DFT results

We ran HSE on V<sub>9</sub>Sb<sub>7</sub>O<sub>32</sub> (P-1) and found that its computed band gap is 1.41 eV.